Computed values

CrCoNi3 in Cm | MEAM (force field) | G_VRH 75.25 GPa | VRH Young's modulus 199.6 GPa | highest Γ-point phonon frequency of the simulation cell 297.1 1/cm | mixing energy relative to CrCo4 and CrNi4 in the I4/m structure -2.736 meV atom⁻¹ | Poisson's ratio from the Hill-averaged bulk and shear moduli 0.326 | longitudinal acoustic velocity (polycrystalline average) 5.829 km/s
orthorhombic Hf2TiZr6Ag3 in Cmmm, no. 65 | PET-MAD-S 1.6 (machine-learned potential) | G_VRH 31.63 GPa | VRH Young's modulus 84.99 GPa | highest Γ-point phonon frequency of the simulation cell 176.2 1/cm | mixing energy relative to HfZr2Ag and TiZr2Ag in the P4/mmm structure 8.888 meV atom⁻¹ | Poisson's ratio from the Hill-averaged bulk and shear moduli 0.344 | longitudinal acoustic velocity (polycrystalline average) 3.997 km/s
ErMo5 in P4/mmm | PET-OMat-S (machine-learned potential) | G_VRH 72.83 GPa | VRH Young's modulus 190.2 GPa | elastic stiffness c11 307.7 GPa | elastic stiffness c12 120.1 GPa | elastic stiffness c13 98.17 GPa | elastic stiffness c33 239.1 GPa
SiGe3C4 in P-43m | DFT-r2SCAN | G_VRH 169.4 GPa | VRH Young's modulus 395.6 GPa | highest Γ-point phonon frequency of the simulation cell 790.5 1/cm | mixing energy relative to SiC and GeC in the F-43m structure 5.352 meV atom⁻¹ | Poisson's ratio from the Hill-averaged bulk and shear moduli 0.168 | calculated Vickers hardness (empirical relation) 25.58 GPa
hexagonal ScZn2 in P6/mmm, no. 191 | MACE-MPA-0 (machine-learned potential) | G_VRH 48.51 GPa | VRH Young's modulus 119.1 GPa | elastic stiffness c11 164.9 GPa | elastic stiffness c12 43.62 GPa | elastic stiffness c13 38.79 GPa | elastic stiffness c33 102.0 GPa
orthorhombic ordered HgS0.2Se0.6Te0.2 in Imm2, no. 44 | Stillinger-Weber (force field) | G_VRH 17.76 GPa | VRH Young's modulus 47.76 GPa | Poisson's ratio from the Hill-averaged bulk and shear moduli 0.345 | longitudinal acoustic velocity (polycrystalline average) 3.034 km/s | transverse wave speed cT in a polycrystalline solid 1.476 km/s | Debye temperature (elastic) 161.6 K
rhombohedral NaLi2As in R3m, no. 160 | PET-OMat-S (machine-learned potential) | G_VRH 16.11 GPa | VRH Young's modulus 38.78 GPa | elastic stiffness c11 72.41 GPa | elastic stiffness c12 12.88 GPa | elastic stiffness c13 2.41 GPa | elastic stiffness c33 33.29 GPa
AuMgBi in P3m1 | PET-OMat-S (machine-learned potential) | G_VRH 10.35 GPa | VRH Young's modulus 28.71 GPa | elastic stiffness c11 89.00 GPa | elastic stiffness c12 49.38 GPa | elastic stiffness c13 20.90 GPa | elastic stiffness c33 50.91 GPa
triclinic ordered In0.5Ga0.25Al0.25Sb0.25As0.75 in P1, no. 1 | PET-OMat-S+D3(BJ) (machine-learned potential) | G_VRH 28.62 GPa | VRH Young's modulus 73.47 GPa | highest Γ-point phonon frequency of the simulation cell 344.8 1/cm | mixing energy relative to In2GaAlAs4 and In2GaAlSb4 in the I-4 structure 10.62 meV atom⁻¹ | Poisson's ratio from the Hill-averaged bulk and shear moduli 0.284 | calculated Vickers hardness (empirical relation) 4.322 GPa
tetragonal ordered In0.8Al0.2Sb in I-4m2, no. 119 | PET-OMAD-S (machine-learned potential) | G_VRH 20.96 GPa | VRH Young's modulus 54.13 GPa | elastic stiffness c11 74.58 GPa | elastic stiffness c12 17.66 GPa | elastic stiffness c13 35.59 GPa | elastic stiffness c33 63.01 GPa
trigonal Hf2TiSiC4 in P3m1, no. 156 | SevenNet-l3i5 (machine-learned potential) | G_VRH 36.30 GPa | VRH Young's modulus 100.8 GPa | elastic stiffness c11 220.1 GPa | elastic stiffness c12 128.8 GPa | elastic stiffness c13 131.0 GPa | elastic stiffness c33 159.1 GPa
tetragonal Hf3CuZn2 in P4/mmm, no. 123 | MACE-MPA-0 (machine-learned potential) | G_VRH 47.20 GPa | VRH Young's modulus 124.1 GPa | elastic stiffness c11 138.0 GPa | elastic stiffness c12 95.72 GPa | elastic stiffness c13 98.39 GPa | elastic stiffness c33 142.8 GPa
orthorhombic PdNi2AgSn2 in Cmmm, no. 65 | MACE-MPA-0 (machine-learned potential) | G_VRH 37.91 GPa | VRH Young's modulus 100.2 GPa | Poisson's ratio from the Hill-averaged bulk and shear moduli 0.322 | longitudinal acoustic velocity (polycrystalline average) 4.106 km/s | transverse wave speed cT in a polycrystalline solid 2.103 km/s | Debye temperature (elastic) 265.8 K
tetragonal Cd2CuInS4 in I-42m, no. 121 | PET-MAD-S 1.6 (machine-learned potential) | G_VRH 19.64 GPa | VRH Young's modulus 53.48 GPa | elastic stiffness c11 75.91 GPa | elastic stiffness c12 55.81 GPa | elastic stiffness c13 58.48 GPa | elastic stiffness c33 83.29 GPa
orthorhombic AlGa2NAs2 in Imm2, no. 44 | DFT-PBEsol | G_VRH 48.47 GPa | VRH Young's modulus 123.9 GPa | Poisson's ratio from the Hill-averaged bulk and shear moduli 0.278 | calculated Vickers hardness (empirical relation) 7.319 GPa | longitudinal acoustic velocity (polycrystalline average) 5.567 km/s | transverse wave speed cT in a polycrystalline solid 3.087 km/s
HgCd3SeTe3 in P3m1 | PET-OMAD-S+D3(BJ) (machine-learned potential) | G_VRH 11.53 GPa | VRH Young's modulus 31.99 GPa | elastic stiffness c11 63.79 GPa | elastic stiffness c12 45.01 GPa | elastic stiffness c13 32.42 GPa | elastic stiffness c33 79.63 GPa
cubic Rb2TaCl6 in Fm-3m, no. 225 | MACE-MPA-0 (machine-learned potential) | G_VRH 7.39 GPa | VRH Young's modulus 18.73 GPa | elastic stiffness c11 21.09 GPa | elastic stiffness c12 9.57 GPa | elastic stiffness c44 8.73 GPa | Poisson's ratio from the Hill-averaged bulk and shear moduli 0.267
Y4AlGa3O12 in P-1 | MACE-MPA-0+D3(BJ) (machine-learned potential) | G_VRH 92.99 GPa | VRH Young's modulus 240.1 GPa | highest Γ-point phonon frequency of the simulation cell 675.2 1/cm | mixing energy relative to YGaO3 and YAlO3 in the Pnma structure 4.925 meV atom⁻¹ | Poisson's ratio from the Hill-averaged bulk and shear moduli 0.291 | longitudinal acoustic velocity (polycrystalline average) 7.286 km/s
monoclinic Pd10ZnIn in C2/m, no. 12 | MACE-MPA-0 (machine-learned potential) | G_VRH 43.54 GPa | VRH Young's modulus 118.8 GPa | Poisson's ratio from the Hill-averaged bulk and shear moduli 0.364 | longitudinal acoustic velocity (polycrystalline average) 4.305 km/s | transverse wave speed cT in a polycrystalline solid 1.991 km/s | Debye temperature (elastic) 266.8 K
orthorhombic HfZr2NbN4 in Pmm2, no. 25 | PET-OMat-S (machine-learned potential) | G_VRH 136.2 GPa | VRH Young's modulus 345.8 GPa | Poisson's ratio from the Hill-averaged bulk and shear moduli 0.270 | longitudinal acoustic velocity (polycrystalline average) 6.912 km/s | transverse wave speed cT in a polycrystalline solid 3.880 km/s | Debye temperature (elastic) 566.2 K
monoclinic AgZnGaSe3 in Cm, no. 8 | MACE-MPA-0 (machine-learned potential) | G_VRH 17.98 GPa | VRH Young's modulus 48.12 GPa | Poisson's ratio from the Hill-averaged bulk and shear moduli 0.338 | longitudinal acoustic velocity (polycrystalline average) 3.732 km/s | transverse wave speed cT in a polycrystalline solid 1.845 km/s | Debye temperature (elastic) 210.5 K
orthorhombic Ti3Mo in Cmmm, no. 65 | PET-OMAD-S (machine-learned potential) | G_VRH 22.38 GPa | VRH Young's modulus 63.36 GPa | Poisson's ratio from the Hill-averaged bulk and shear moduli 0.416 | longitudinal acoustic velocity (polycrystalline average) 4.978 km/s | transverse wave speed cT in a polycrystalline solid 1.891 km/s | Debye temperature (elastic) 254.0 K [experiment: Ti0.75Mo0.25 (alloy, bcc (β), Im-3m): Debye temperature = 320 K (calorimetric, low-temperature specific heat)]
rocksalt caesium bromide in Fm-3m, no. 225 | PET-OMAD-S (machine-learned potential) | G_VRH 5.51 GPa | VRH Young's modulus 14.35 GPa | relative energy E_rel vs. the CsCl-type polymorph -6.53 meV atom⁻¹ | Poisson's ratio from the Hill-averaged bulk and shear moduli 0.302 | longitudinal acoustic velocity (polycrystalline average) 2.259 km/s | transverse wave speed cT in a polycrystalline solid 1.204 km/s [experiment: CsBr (CsCl type, Pm-3m): longitudinal speed of sound = 2.478 km/s (single crystal, 298 K, Hill average of single-crystal constants, ultrasonic pulse), transverse speed of sound = 1.413 km/s (single crystal, 286 K, Hill average of single-crystal constants, ultrasonic pulse); CsBr (Pm-3m): shear modulus = 8.8 GPa, Young's modulus = 23.4 GPa (polycrystal, 220 K, Hill average computed from single-crystal elastic constants), Poisson's ratio = 0.27]
tetragonal Zr2TiNi in P4mm, no. 99 | MACE-MPA-0 (machine-learned potential) | G_VRH 30.20 GPa | VRH Young's modulus 82.77 GPa | elastic stiffness c11 159.6 GPa | elastic stiffness c12 70.92 GPa | elastic stiffness c13 92.18 GPa | elastic stiffness c33 128.0 GPa
monoclinic CoNi2Fe3 in C2/m, no. 12 | EAM (force field) | G_VRH 48.12 GPa | VRH Young's modulus 129.5 GPa | highest Γ-point phonon frequency of the simulation cell 296.9 1/cm | Poisson's ratio from the Hill-averaged bulk and shear moduli 0.345 | longitudinal acoustic velocity (polycrystalline average) 4.932 km/s | transverse wave speed cT in a polycrystalline solid 2.397 km/s
Cd5Se4Te in R3m | PET-OMAD-S (machine-learned potential) | G_VRH 14.13 GPa | VRH Young's modulus 38.65 GPa | elastic stiffness c11 72.25 GPa | elastic stiffness c12 39.24 GPa | elastic stiffness c13 34.48 GPa | elastic stiffness c33 76.66 GPa
triclinic ordered Ag2ZnSn0.5Ge0.5S4 in P1, no. 1 | PET-OMat-S (machine-learned potential) | G_VRH 18.49 GPa | VRH Young's modulus 49.89 GPa | highest Γ-point phonon frequency of the simulation cell 349.3 1/cm | mixing energy relative to Ag2ZnSnS4 and Ag2ZnGeS4 in the Pc structure 2.222 meV atom⁻¹ | Poisson's ratio from the Hill-averaged bulk and shear moduli 0.349 | longitudinal acoustic velocity (polycrystalline average) 4.171 km/s
monoclinic NaY2AgSe4 in P2/m, no. 10 | PET-OMAD-S+D3(BJ) (machine-learned potential) | G_VRH 26.00 GPa | VRH Young's modulus 67.76 GPa | Poisson's ratio from the Hill-averaged bulk and shear moduli 0.303 | longitudinal acoustic velocity (polycrystalline average) 4.021 km/s | transverse wave speed cT in a polycrystalline solid 2.137 km/s | Debye temperature (elastic) 250.8 K
monoclinic Ga4PN3 in Cm, no. 8 | PET-OMAD-S (machine-learned potential) | G_VRH 65.61 GPa | VRH Young's modulus 169.8 GPa | highest Γ-point phonon frequency of the simulation cell 588.2 1/cm | mixing energy relative to GaN and GaP in the P63mc structure 201.8 meV atom⁻¹ | Poisson's ratio from the Hill-averaged bulk and shear moduli 0.294 | calculated Vickers hardness (empirical relation) 9.908 GPa
Cd2ZnSeTe2 in P3m1 | PET-OMAD-S (machine-learned potential) | G_VRH 16.49 GPa | VRH Young's modulus 44.10 GPa | elastic stiffness c11 70.58 GPa | elastic stiffness c12 32.07 GPa | elastic stiffness c13 30.29 GPa | elastic stiffness c33 80.07 GPa
RbTlSiSe3 in P1 | MACE-MPA-0 (machine-learned potential) | G_VRH 3.24 GPa | VRH Young's modulus 8.81 GPa | highest Γ-point phonon frequency of the simulation cell 439.1 1/cm | Poisson's ratio from the Hill-averaged bulk and shear moduli 0.362 | longitudinal acoustic velocity (polycrystalline average) 1.825 km/s | transverse wave speed cT in a polycrystalline solid 0.849 km/s
trigonal RbCdInCl6 in P312, no. 149 | SevenNet-l3i5 (machine-learned potential) | G_VRH 4.32 GPa | VRH Young's modulus 11.78 GPa | elastic stiffness c11 32.37 GPa | elastic stiffness c12 18.06 GPa | elastic stiffness c13 9.78 GPa | elastic stiffness c33 12.21 GPa